PET-OMat-S (machine-learned potential) predicts that NbCo2B4 (Immm) has an incompressibility of 285 GPa.